First-principles data

Crystal	Space group	Case	Theory	Remark	Result	observed
In4Al4P4Sb3As	Cm	-	GGA-PBE	doubtful: it includes the strain energy of another functional's geometry	enthalpy of formation -0.24 eV/atom	-
Ni1 Ti2	Fm3̄m, cubic	neutral Ni-on-Ti antisite defect (Ni_{Ti}), calculated in a cell of 24 atoms	GGA-PBE	-	mean radial displacement of the defect's first coordination shell (positive outward) 0.116 Å; greatest distance moved by any host atom 0.225 Å	-
HfSSe	-	sheet	DFT-LDA	-	CBM depth below vacuum 5.25 eV	-
Ge1 N4 Si2	P2₁/m, monoclinic	neutral Si monovacancy (V_{Si}) (site 2 of 2), calculated in a cell of 28 atoms	GGA-PBE	-	total magnetization of the cell 4.001 μB; maximum local spin moment 0.649 μB	-
Ge1 Hf2 O6 Sn1	-	Nb-for-Hf substitution (Nb_{Hf}) in a sheet, substitution level 1/6	LAK	-	total magnetization of the cell 1 μB; maximum local spin moment 0.769 μB	-
Ir2 Pd1 Pt1 Si4	Pm, monoclinic	neutral Pd self-interstitial (Pdᵢ), 32-atom cell, chemical potentials of the pure elements	MS2	doubtful: it includes the strain energy of another functional's geometry	ΔE_f 2.51 eV	-
Mg4SnSiO8	F-43m	neutral Si-on-Mg antisite, 28-atom cell, from the pure elements	r²SCAN	doubtful	ΔE_f 4.76 eV	-
BAlAsSb	Pmm2	neutral As vacancy, 32-atom cell	GGA-PBE	-	electronic DOS in a window of about ±0.4 eV centered on the Fermi energy 0.112 states/eV per atom	-
Cu1 Nb1 O3	C2/m, monoclinic	(100) surface, thickness t = 10.2 Å	MACE-MPA-0 (machine-learned potential)	-	specific surface energy 0.41 J m⁻²	-
Cs1 K1 O1	F4̄3m, cubic	(110) surface, thickness t = 7.0 Å	HSE06@PBE	-	ionization potential 3.40 eV	-
Sb2 Sn1 Te4	-	neutral Sn monovacancy (V_{Sn}) in a sheet, calculated in a cell of 28 atoms	GGA-PBEsol	-	thickness between the outermost atoms 10.83 Å; mean radial displacement of the defect's first coordination shell (positive outward) -0.173 Å; greatest distance moved by any host atom 0.402 Å	-
Ge1 S1 Se1	P3m1, trigonal	two-dimensional crystal, number of layers: 4	PBE+D3(BJ)	-	energy of cleavage 0.39 J m⁻²	-
Pd2 Pt2 S3 Se4 Te1	-	two-dimensional crystal	GGA-PBEsol	doubtful: it includes the strain energy of another functional's geometry	mixing energy relative to isostructural PtPdSe₂S₂ and PtPdSe₂Te₂ sheets 4.107 meV/atom	-
alpha-Bi2O3	P21/c	(010) surface, 16.2 Å film	GGA-PBEsol	-	⟨d_NN⟩ 2.152 Å; film thickness measured between the outermost atomic centers 15.37 Å; closest atom–atom distance 2.103 Å	-
Co1 Fe1	-	slab model of the (110) surface, around 8 angstroms thick, outermost iron swapped out for platinum	WC	-	magnetic moment 1.67 Bohr magnetons per atom	-
LaTaO4	C2/m	(110) surface, 7.7 Å film	revPBE	doubtful: it includes the strain energy of another functional's geometry	specific surface energy 0.23 J m⁻²	-
silicon(IV) selenide	Ibam, orthorhombic	B-for-Si substitution (B_{Si}), B doping level: 8.33%	PBE+D3(BJ)	-	unit-cell parameter a 5.702 Å; b-axis length 9.599 Å; c 5.801 Å; mean dopant-site bond length (CN = 4) 2.078 Å; change in average atomic volume -1.593 %	-
Al1 Na1 Si1	P4/nmm, tetragonal	(100) surface, thickness t = 10.2 Å	RPBE+D3	-	work function Φ 3.52 eV	-
Al2AsP	P-4m2	Ge substituting for Al, 1 in 16	GGA-PBE	doubtful: the moment doesn't fit the electron count, so bands are partly filled on this k-mesh	total magnetization of the cell 0.840 μB; maximum local spin moment 0.109 μB	-
rocksalt cadmium monoxide	-	(001) surface, thickness t = 9.4 Å	BLYP	doubtful	work function Φ 4.74 eV	-
Cd1 Se2 Zn1	P3m1, trigonal	(112̄0) surface, thickness t = 8.3 Å	GGA-PBE	-	ionization potential 5.81 eV	-
zincblende indium monophosphide	F4̄3m, cubic	(110) surface, thickness t = 6.2 Å	HSE06@PBE	-	calculated E_g 1.19 eV	bulk InP (zincblende, F-43m): band gap = 1.34 eV (298 K, direct)
Al6 Ni3 Pt1 Ru2	Cm, monoclinic	-	PET-OMat-S (machine-learned potential)	-	bulk modulus B_0 174 GPa	-
WN	P63/mmc	Bi substituting for W (site 1 of 2), 25% Bi	DFT-LDA	-	electronic DOS in a window of about ±0.4 eV centered on the Fermi energy 0.354 states/eV per atom	-